PmIr2P2 (P3121) / DFT-r2SCAN / density 10.78 g/cm³ / states at Fermi level 0.668 per eV per atom
AuTe2Br (Cmcm) / r2SCAN+rVV10 / energy of formation -0.2 eV/atom
MgRh3 (Imm2) / DFT-r2SCAN / energy of formation -0.3 eV/atom
PbCdSe2 (R-3m) / r2SCAN+rVV10 / mass that the first step takes up as O2 10.1 %
Y2MnCo3 (P6/mmm) / DFT-r2SCAN / calculated band gap 0.0 eV
MgReH8 (Cm) / DFT-r2SCAN / net moment 0.0 μB/atom
Bi2MgTiO6 (R3) / DFT-r2SCAN / volume 13 Å³/atom
CaGeBr4 (R-3m) / r2SCAN+rVV10 / volume 31 Å³/atom
RbCuMnTe2 (I-4m2) / r2SCAN+rVV10 / density 5.44 g/cm³ / energy above competing phases -11 meV/atom / cohesive energy 3.41 eV/atom
CuGaGeS4 (P2) / r2SCANh / volume 20 Å³/atom
(NH4)2CoCl6 (I4/m) / r2SCAN+rVV10 / density 2.32 g/cm³ / energy above competing phases 9 meV/atom / cohesive energy 3.15 eV/atom
TlBi2O4Br (Pba2) / DFT-HSE06 / calculated least direct gap 1.20 eV